amorphous indium-gallium oxide (1:5 In:Ga), Ga atom (bonded to 4 O; 3.84 Å from the defect) at an O vacancy holding one H (charge +1; as H on metal; the missing O was bonded to 1 In and 2 Ga; nearest metals Ga at 1.8 Å, In at 2.3 Å, Ga at 3.0 Å, Ga at 3.6 Å and Ga at 3.7 Å) by HSE06 on r2SCAN geometries (remark: such values missed their lab check; a learned potential made the glass; includes a lasting rearrangement of the glass; the sign means little, as η is near 1) => quadrupole coupling C_Q of ⁷¹Ga -20.0 MHz
amorphous Ga-Zn oxide (Ga:Zn = 5:1), Ga atom (bonded to 5 O; 3.17 Å from the defect) at interstitial H (charge -1; as a hydroxyl; nearest metals Ga at 2.3 Å, Ga at 2.6 Å, Ga at 2.7 Å, Zn at 3.0 Å and Ga at 3.2 Å) by LAK on r2SCAN geometries (remark: such values missed their lab check; a learned potential made the glass; metals trap two of the electrons; includes a lasting rearrangement of the glass) => quadrupole coupling C_Q of ⁷¹Ga 23.2 MHz